First-principles data

GGA-PBEsol run on Cu₃ZnGa₂ (space group P4/mmm) finished: lowest optical phonon frequency at Γ (imaginary shown as negative) = 82.06 cm^-1